Calculated properties

Task: estimate the MACE-MPA-0 (machine-learned potential) result for In2AuMg3 (#123).
Answer: shear modulus (Hill average) 14.28 GPa, Young's modulus (Hill average) 38.61 GPa, elastic constant C11 60.67 GPa, elastic constant C12 32.90 GPa, elastic constant C13 38.24 GPa and elastic constant C33 50.80 GPa

Task: estimate the HSE12s result for Eu (P63/mmc).
Answer: transverse speed of sound in a polycrystal 1.066 km/s and elastic Debye temperature 94.33 K
When Eu (Im-3m) is measured, the transverse speed of sound is 1.237 km/s (293 K) and the Debye temperature is 107 K.